First-principles data

monoclinic Cr1 Nb1 Te5 (P21/m, no. 11) was studied in r2SCAN+rVV10, where its largest spin moment within a sphere equals 3.09 μB.
trigonal Au2 Ba1 Ga2 Sn1 (P-3m1, no. 164) was studied in r²SCAN, where its resistivity times mean free path along worst axis equals 42.3 ×10⁻¹⁶ Ω m².
Within r²SCAN, rhombohedral Cu15 Sr2 Zn2 (R-3m, no. 166) is found to have a reflectance (450 nm) of 59 %, a reflectance (550 nm) of 63 %, a reflectance (633 nm) of 74 % and a reflectance (650 nm) of 76 %.
tetragonal Al2 Co3 Ga1 (P4/mmm, no. 123) was studied in r²SCAN, where its log moment slope with log volume equals 4.46 and its hydrostatic bulk modulus equals 174 GPa.
triclinic K4 S6 Si1 Sn1 (P1, no. 1) was studied in r2SCAN+rVV10, where its distance to the next valence band equals 0.01 eV.
monoclinic C10H16Cl2N4 (C2/c, no. 15) was studied in r2SCAN+rVV10, where its volume equals 9 Å³/atom.
Within r2SCAN+rVV10, rhombohedral S8 Tc1 Tl3 U3 (R-3m, no. 166) is found to have a nearest neighbours (Tc–S) of 2.52 Å, a nearest neighbours (U–S) of 2.73 Å and a nearest neighbours (Tl–S) of 3.16 Å.
Within r2SCAN+rVV10, Na2SnHBr5 (Cmc21) is found to have an electrons per atom (filled shells, Sn 5s) of 2.0, a band centre from the valence band top (filled shells, Sn 5s) of -4.97 eV, an electrons per atom (filled shells, Sn 5p) of 1.5, an electrons per atom (filled shells, H 1s) of 0.6, a band centre from the valence band top (filled shells, H 1s) of -6.20 eV and an electrons per atom (filled shells, Br 4p) of 5.5.
Tl2InSe3 (C2/c) was studied in r2SCAN+rVV10, where its computed band gap with spin-orbit coupling equals 0.00 eV.
monoclinic Ge1 S2 Sn1 (P21/m, no. 11) was studied in r2SCAN+rVV10, where its electrons per atom (filled shells, Sn 5s) equals 1.7, its band centre from the valence band top (filled shells, Sn 5s) equals -5.84 eV, its electrons per atom (filled shells, Sn 5p) equals 1.8, its electrons per atom (filled shells, Ge 4s) equals 1.8, its band centre from the valence band top (filled shells, Ge 4s) equals -6.87 eV and its electrons per atom (filled shells, Ge 4p) equals 1.9.
Within r²SCAN, Cs2Tl4O7 (P-31m) is found to have a computed band gap of 0.4 eV.
monoclinic Ga5 Sn2 (C2/m, no. 12) was studied in r²SCAN, where its volume equals 22 Å³/atom.
La2YMg6 (P6/mmm) was studied in r²SCAN, where its elastic constant (C11) equals 84.3 GPa, its elastic constant (C12) equals 18.2 GPa, its elastic constant (C13) equals 16.7 GPa, its elastic constant (C33) equals 58.9 GPa and its elastic constant (C44) equals 17.5 GPa.
Within r2SCAN shifted to the HSE06 gap + SOC, trigonal Np1 O6 Sc1 Sr1 (P-31c, no. 163) is found to have an onset of direct absorption at 1 per μm of 2.89 eV, a computed onset above band gap of 0.02 eV, an onset of direct absorption at 10 per μm of 4.03 eV, a direct absorption at 589 nm of 0.00 per μm and an efficiency of an ideal solar cell 0.5 μm thick by direct absorption of 5.5 %.
hexagonal close-packed argon was studied in r2SCAN+rVV10, where its nearest neighbours (Ar–Ar) equals 3.67 Å.
monoclinic F5 Ir1 K1 (C2/c, no. 15) was studied in r²SCAN, where its mean spins with what they induce (Ir) equals 1 μB.
Within HSE06, monoclinic Ag1 Fe4 La3 O12 (Pm, no. 6) is found to have a computed band gap of 0.0 eV.
ScZnSn (P63/mmc) was studied in r²SCAN, where its states at the Fermi level equals 0.18 per eV per atom.
hexagonal Cr3 Si1 Ta2 (P63/mmc, no. 194) was studied in r²SCAN, where its nearest neighbours (Cr–Cr) equals 2.34 Å, its nearest neighbours (Cr–Si) equals 2.48 Å and its nearest neighbours (Ta–Si) equals 2.84 Å.
Ba5Ga5Ge (P-6m2) was studied in r²SCAN, where its resistivity times mean free path along worst axis equals 40.4 ×10⁻¹⁶ Ω m².
monoclinic Mn5 O8 Sn1 (C2, no. 5) was studied in r2SCAN+U, where its distance to the next valence band of its spin equals 0.05 eV.
Within r²SCAN, Ca5Hg3 (I4/mcm) is found to have a colour CIELAB (L*) of 88, a colour CIELAB (a*) of 0.00, a colour CIELAB (b*) of -1 and a colour CIELAB (C*) of 1.
tetragonal Ba4 F10 Sr1 (I4/m, no. 87) was studied in r²SCAN, where its volume equals 19 Å³/atom.
Within r²SCAN, orthorhombic Sn1 V5 (Cmmm, no. 65) is found to have a computed band gap with spin-orbit coupling of 0.00 eV.